Calculated properties

Formula & Space group & Functional & Shear modulus [GPa] & Young's modulus [GPa] \\
\hline
TlLaTeSe & F$\bar{4}$3m & r2SCAN & 18 & 47 \\
Cd2Te3O8 & P1 & r2SCAN & 17 & 43 \\
Y$_5$ZrN$_4$F$_4$ & P2/m & r2SCAN+D4 & 80 & 197 \\
Ta$_2$Nb$_4$C$_5$N & C2/m & r2SCAN & 205 & 505 \\
TlGe$_2$PTe$_4$ & R3m & r2SCAN & 20 & 48 \\
(NO)(B2F7) & P1 & r2SCAN+rVV10 & 8 & 20 \\
ZnSc$_6$S$_4$ & Cmcm & r2SCAN & 53 & 134 \\
Sr$_3$Cu$_4$O$_8$ & Ibam & r2SCAN+U & 36 & 97 \\
ZnMn3O4 & I-42m & r2SCAN+U & 29 & 80 \\
CsScP$_2$Se$_6$ & P312 & r2SCAN & 7 & 19 \\
Zr$_2$Ag$_5$B$_2$ & P$\bar{3}$m1 & r2SCAN & 50 & 130 \\
Ni$_7$GeO$_{12}$ & C2 & r2SCAN+U & 84 & 213 \\
MoRe$_2$Os & Pmm2 & r2SCAN & 152 & 399 \\
WRe & P4$_2$/mmc & r2SCAN & 147 & 386 \\
GdTaON$_2$ & Pna2$_1$ & r2SCAN & 114 & 290 \\
Y$_2$IrAlH$_{12}$ & I$\bar{4}$2d & r2SCAN & 30 & 76 \\